{"formula": "AlMoCo6", "sg": "#123", "xc": "PBE", "electronic density of states near the Fermi level (within about 0.2 eV) [states/eV per atom]": 1.157, "spin polarization near EF [%]": -23.41, "maximum spin magnetic moment on a single atom [μB]": 0.498}
{"formula": "Cu6AlSi", "sg": "#25", "xc": "PBEsol", "electronic density of states near the Fermi level (within about 0.2 eV) [states/eV per atom]": 0.264}